Simulation summary

Within r²SCAN, Ca2CuGa3 in No. 8 (remark: metallic, and in good metals electrons carry most of the heat) is found to have a Pugh's ductility index (B/G) of 1.56, a longitudinal sound velocity of 4.79 km s⁻¹, a speed of sound (transverse waves) of 2.81 km s⁻¹, a mean acoustic wave velocity of 3.12 km s⁻¹, a Debye temp. of 341 K and a minimal lattice thermal conductivity (k_min) of 0.78 W/m-K.

Within r2SCAN+U, Cl2Ni3O10Se4 in No. 12 is found to have a Pugh's ductility index (B/G) of 1.69, a longitudinal sound velocity of 4.51 km s⁻¹, a speed of sound (transverse waves) of 2.59 km s⁻¹, a mean acoustic wave velocity of 2.88 km s⁻¹, a Debye temp. of 350 K and a minimal lattice thermal conductivity (k_min) of 0.90 W/m-K.

Within r²SCAN, Cu2GeV in No. 123 (remark: metallic, and in good metals electrons carry most of the heat) is found to have a Pugh's ductility index (B/G) of 1.87, a longitudinal sound velocity of 5.35 km s⁻¹, a speed of sound (transverse waves) of 2.99 km s⁻¹, a mean acoustic wave velocity of 3.33 km s⁻¹, a Debye temp. of 422 K and a minimal lattice thermal conductivity (k_min) of 1.1 W/m-K.

Mo4FeB3 in I4/mcm was studied in r²SCAN (remark: metallic, and in good metals electrons carry most of the heat), where its Pugh's ductility index (B/G) equals 1.84, its longitudinal sound velocity equals 7.64 km s⁻¹, its speed of sound (transverse waves) equals 4.29 km s⁻¹, its mean acoustic wave velocity equals 4.77 km s⁻¹, its Debye temp. equals 636 K and its minimal lattice thermal conductivity (k_min) equals 1.8 W/m-K.